{"compound": "gas-phase ion-pair formation e⁻ + Rh(Me-amd) → Rh⁺ + Me-amd⁻ + e⁻", "system": "Me-amd: N,N'-dimethylacetamidinato", "method": "ωB97M-V//ωB97X-D3(BJ)", "remark": "not checked against measurements; a ground state's spin is unsure; an atom's spin-orbit lowering may be too small", "minimum energy thermochemically required for the reaction at 0 K [eV]": 8.44}
{"compound": "SeF⁻ + H dissociation channel of electron attachment to an isolated SeHF molecule", "method": "CCSD(T)//ωB97X-D3(BJ)", "remark": "not checked against measurements", "minimum energy thermochemically required for the reaction at 0 K [eV]": 0.83}
{"compound": "gas-phase dissociative ionization e⁻ + AlMe(SMe) → Al(SMe) + CH3⁺ + 2 e⁻", "method": "r2SCAN-D4//ωB97X-D3(BJ)", "remark": "not checked against measurements", "minimum energy thermochemically required for the reaction at 0 K [eV]": 12.01}
{"compound": "dissociative electron capture by gaseous La(SH)3 to form the La(SH)2⁻ anion and neutral SH", "method": "ωB97M-V//ωB97X-D3(BJ)", "remark": "not checked against measurements; a ground state's spin is unsure", "minimum energy thermochemically required for the reaction at 0 K [eV]": 2.83}
{"compound": "gas-phase dissociative ionization e⁻ + GaH2(OiPr) → GaH2⁺ + OiPr + 2 e⁻", "method": "B2GP-PLYP-D3(BJ)//ωB97X-D3(BJ)", "remark": "not checked against measurements", "minimum energy thermochemically required for the reaction at 0 K [eV]": 11.13}
{"compound": "dissociative ionization of gaseous PH(NH2) to PH⁺ + NH2 + 2e⁻ by electron impact", "method": "CCSD(T)//ωB97X-D3(BJ)", "remark": "not checked against measurements; a structure keeps a stray imaginary mode", "minimum energy thermochemically required for the reaction at 0 K [eV]": 13.35}
{"compound": "gas-phase negative ion formation via e⁻ + TaHCl4 → TaHCl3 + Cl⁻", "method": "ωB97M-V//ωB97X-D3(BJ)", "remark": "not checked against measurements", "minimum energy thermochemically required for the reaction at 0 K [eV]": 0.29}
{"compound": "the gas-phase dissociative electron attachment e⁻ + BMe2(StBu) → BMe(StBu) + CH3⁻", "method": "r2SCAN-D4//ωB97X-D3(BJ)", "remark": "not checked against measurements", "minimum energy thermochemically required for the reaction at 0 K [eV]": 3.93}
{"compound": "gas-phase dissociative electron attachment e⁻ + NiMe2 → NiMe⁻ + CH3", "method": "r2SCAN-D4//ωB97X-D3(BJ)", "remark": "not checked against measurements; a ground state's spin is unsure", "minimum energy thermochemically required for the reaction at 0 K [eV]": 1.34}
{"compound": "gas-phase dissociative electron attachment e⁻ + Zr(MeCp)2(OMe) → Zr(MeCp)(OMe)⁻ + MeCp", "method": "PBE0-D3(BJ)//ωB97X-D3(BJ)", "remark": "not checked against measurements; a ground state's spin is unsure", "minimum energy thermochemically required for the reaction at 0 K [eV]": 4.01}
{"compound": "the gas-phase dissociative electron attachment e⁻ + CF3O → COF2⁻ + F", "system": "parent molecule: trifluoromethoxy radical", "method": "r2SCAN-D4//ωB97X-D3(BJ)", "remark": "not checked against measurements", "minimum energy thermochemically required for the reaction at 0 K [eV]": 1.03}
{"compound": "the gas-phase dissociative electron attachment e⁻ + i-C3F7CN → CF3CFCN + CF3⁻", "system": "parent molecule: heptafluoroisobutyronitrile", "method": "B2GP-PLYP-D3(BJ)//ωB97X-D3(BJ)", "remark": "not checked against measurements", "minimum energy thermochemically required for the reaction at 0 K [eV]": 1.72}
{"compound": "gas-phase dissociative ionization e⁻ + WO(OMe) → W(OMe)⁺ + O + 2 e⁻", "method": "ωB97M-V//ωB97X-D3(BJ)", "remark": "not checked against measurements", "minimum energy thermochemically required for the reaction at 0 K [eV]": 14.66}
{"compound": "gas-phase ion-pair formation e⁻ + Hf(NMe2)3(NEtMe) → Hf(NMe2)3⁺ + NEtMe⁻ + e⁻", "method": "r2SCAN-D4//ωB97X-D3(BJ)", "remark": "not checked against measurements", "minimum energy thermochemically required for the reaction at 0 K [eV]": 8.59}
{"compound": "the gas-phase ion-pair formation e⁻ + AsH(OMe) → As(OMe)⁺ + H⁻ + e⁻", "method": "B2GP-PLYP-D3(BJ)//ωB97X-D3(BJ)", "remark": "not checked against measurements", "minimum energy thermochemically required for the reaction at 0 K [eV]": 10.17}
{"compound": "formation of the Sn(OH)3⁺/OH⁻ ion pair in electron collisions with free Sn(OH)4 molecules", "method": "r2SCAN-D4//ωB97X-D3(BJ)", "remark": "not checked against measurements", "minimum energy thermochemically required for the reaction at 0 K [eV]": 10.10}